Calculated properties

Q: What does r²SCAN give for Ge on Al's site next to Hf on Al's site in alpha-Al2O3 (R-3c) (charge -2) (remark: such values missed their lab check, which had only other elements)?
A: The initial-state chemical shift of the Al 2p binding energy with respect to the defect-free host, averaged over 3 atoms located 3.2 Å from the center of the defect is -0.83 eV and the initial-state chemical shift of the aluminum 2p binding energy for one atom 3.8 Å from the centre of the defect, referenced to the perfect lattice is -0.88 eV.